[r2SCAN with spin–orbit coupling] NiFe2MnN (P4/mmm): Mn orbital magnetic moment (spin quantization axis along c) = 0.022 μ_B, Fe orbital magnetic moment (spin quantization axis along c) = 0.060 μ_B, orbital contribution to the Mn magnetic moment with spins oriented along the a axis = 0.014 μ_B, orbital contribution to the Fe magnetic moment with spins oriented along the a axis = 0.065 μ_B
[r2SCAN with HSE06 band edges] ordered Cd0.75Zn0.25S (P-43m), Cd interstitial (Cd(i)), in the growth that favours it most (remark: further charges may be stable): E_form (EF at midgap) = 0.59 eV
[HSE06 with spin–orbit coupling] β-GaSe (P63/mmc), positive charge carriers (holes): absolute Seebeck coefficient S(T = 900 K) at doping level N = 1e+21 cm⁻³ = 58 uV/K
[r2SCAN with spin–orbit coupling] IrSnAlO6 (P-31c): magnetocrystalline anisotropy K = 11.5 MJ/m³, magneto-crystalline anisotropy energy E_MCA = 6.8 meV per magnetic atom
[r2SCAN meta-GGA] amorphous iron-tantalum-boron (69 at.% Fe, 5 at.% Ta and 26 at.% B) (remark: a learned potential made the glass; the density missed its lab check): mean coordination by solid-angle shells = 12.035, mean bond length by solid-angle shells = 2.461 Å
[r2SCAN meta-GGA] Sc3P (Cmcm): Néel temperature = 205 K, maximum spin wave speed c_max = 38 km s⁻¹
[r2SCAN+rVV10] Cd2HgSeS2 (Cmc21): one-dimensional r.m.s. amplitude of vibration of mercury atoms at 0 K = 0.048 angstrom, one-dimensional r.m.s. amplitude of vibration of cadmium atoms at 0 K = 0.048 angstrom, one-dimensional r.m.s. amplitude of vibration of selenium atoms at 0 K = 0.047 angstrom, one-dimensional r.m.s. amplitude of vibration of sulfur atoms at 0 K = 0.054 angstrom
[r2SCAN with spin–orbit coupling] In3FeLa3Ge2 (P-62m): μ_orb of La (spins ∥ [210]) = -0.004 μ_B